DFT (r2SCAN) run on CaAu2 [Imma, #74], (101) facet, top layer Ca, then 2 Au finished: E_vac − E_F = 2.62 eV
DFT (r2SCAN) run on Zr5NiSb3 [P6_3/mcm, #193], (0001) facet, top layer Zr (out of Zr2Ni), then Zr3Sb3 finished: E_vac − E_F = 3.17 eV
DFT (r2SCAN) run on TiAl3-type VPd3, (001) facet, top layer a half-occupied layer of Pd, then VPd finished: E_vac − E_F = 4.48 eV
DFT (r2SCAN) run on TiFe6Al6 [Immm, #71], (101) facet, top layer 2 Al, then 4 Fe finished: E_vac − E_F = 4.43 eV